{"compound": "CrFeIr2", "space_group": "P2/m", "system": "2 + 2 superlattice", "method": "SevenNet-0 (machine-learned potential)", "bulk modulus B [GPa]": 297}
{"compound": "ordered Ta0.5Nb0.5Mo4", "space_group": "P4/n", "system": "2 + 2 superlattice", "method": "SevenNet-0 (machine-learned potential)", "bulk modulus B [GPa]": 232}
{"compound": "Sc4BC", "space_group": "Imma", "system": "1 + 1 superlattice", "method": "PET-MAD-S 1.6 (machine-learned potential)", "bulk modulus B [GPa]": 55}
{"compound": "CeAgOS", "space_group": "P4/nmm", "method": "MACE-MPA-0 (machine-learned potential)", "bulk modulus B [GPa]": 78}
{"compound": "ordered Rb0.5K0.5O", "space_group": "Aem2", "system": "1 + 1 superlattice", "method": "GGA-PBEsol", "bulk modulus B [GPa]": 34}
{"compound": "CuAu-type copper indium sulfide", "method": "LDA", "bulk modulus B [GPa]": 83, "observed": "CuInS2 (chalcopyrite, I-42d): bulk modulus = 71.1 GPa"}
{"compound": "CdCoNiIn", "space_group": "F-43m", "method": "PET-OMat-S (machine-learned potential)", "remark": "not the ground state", "bulk modulus B [GPa]": 113}
{"compound": "CdHgSe2", "space_group": "P-4m2", "system": "1 + 1 superlattice", "method": "vdW-DF3-opt2", "bulk modulus B [GPa]": 48}
{"compound": "Na2ZnFeF6", "space_group": "Amm2", "system": "2 + 2 superlattice", "method": "MACE-MPA-0 (machine-learned potential)", "bulk modulus B [GPa]": 55}
{"compound": "CuAl4", "space_group": "C2/m", "method": "PET-OMAD-S (machine-learned potential)", "bulk modulus B [GPa]": 89}
{"compound": "LiCaCl3", "space_group": "R3c", "method": "MACE-MPA-0 (machine-learned potential)", "bulk modulus B [GPa]": 12}
{"compound": "MgCo2Zn3Sn2", "space_group": "P3m1", "method": "MACE-MPA-0 (machine-learned potential)", "bulk modulus B [GPa]": 100}
{"compound": "ordered Sr0.5Ca0.5O", "space_group": "R-3m", "system": "1 + 1 superlattice", "method": "r²SCAN", "bulk modulus B [GPa]": 104}
{"compound": "ordered PbSe0.5S0.5", "space_group": "R-3m", "system": "2 + 2 superlattice", "method": "r²SCAN", "bulk modulus B [GPa]": 55}
{"compound": "NbCoSi", "space_group": "F-43m", "method": "PET-OMat-S (machine-learned potential)", "bulk modulus B [GPa]": 204}
{"compound": "InSnCu2", "space_group": "P-6m2", "system": "1 + 1 superlattice", "method": "GGA-PBEsol", "bulk modulus B [GPa]": 92}
{"compound": "Ti4SnSb", "space_group": "P-6m2", "system": "1 + 1 superlattice", "method": "SevenNet-0 (machine-learned potential)", "bulk modulus B [GPa]": 113}
{"compound": "zinc-blende Si0.5Ge0.5", "space_group": "F-43m", "method": "WC", "bulk modulus B [GPa]": 82}
{"compound": "ordered Mg0.5Cd0.5At2", "space_group": "I-4", "system": "1 + 1 superlattice", "method": "PET-MAD-S 1.6 (machine-learned potential)", "remark": "doubtful: it relaxed to a cell whose proportions differ from the given one's by over 8%", "bulk modulus B [GPa]": 9}
{"compound": "Nd2CdHg", "space_group": "P4/mmm", "system": "1 + 1 superlattice", "method": "SevenNet-0 (machine-learned potential)", "bulk modulus B [GPa]": 55}
{"compound": "CrWMn2O8", "space_group": "C2/m", "system": "2 + 2 superlattice", "method": "MACE-MPA-0 (machine-learned potential)", "bulk modulus B [GPa]": 44}
{"compound": "ordered In0.5Ga0.5P", "space_group": "P3m1", "system": "3 + 3 superlattice", "method": "r²SCAN", "bulk modulus B [GPa]": 75}
{"compound": "Rh2PtTi2Al2", "space_group": "R3m", "system": "1 + 1 superlattice", "method": "PET-OMat-S (machine-learned potential)", "bulk modulus B [GPa]": 153}
{"compound": "MnPd2Ge", "space_group": "Cmcm", "method": "MACE-MPA-0 (machine-learned potential)", "bulk modulus B [GPa]": 124}